Calculated properties

gaseous TiCl3(dmp), name: trichloro(3-dimethylaminopropyl)titanium by ωB97M-V//ωB97X-D3(BJ) (remark: not checked against measurements; the ion is at best metastable) → adiabatic ionization energy 8.16 eV